Task: estimate the DFT-PBE result for the (11-20) face of ordered InP0.5Sb0.5 (P3m1) (film 8.9 angstroms in thickness).
Answer: calculated electronic band gap 0.98 eV

Task: estimate the DFT-HSE06 result for the (100) face of ordered InTe0.5S0.5 (Pmn21) (film 4.2 angstroms in thickness).
Answer: calculated minimum direct band gap 1.804 eV